Simulation summary

Crystal & Symmetry & Method & Remark & ΔE$_{mix}$ vs. R$\bar{3}$m SnBi$_2$Sb and R$\bar{3}$m SnBi$_2$As [meV/atom] \\
\hline
Sn$_3$Bi$_6$SbAs$_2$ & C2/m, No. 12 & GGA-PBEsol & doubtful: the cell and its end members may not have kept one structure & 3.581 \\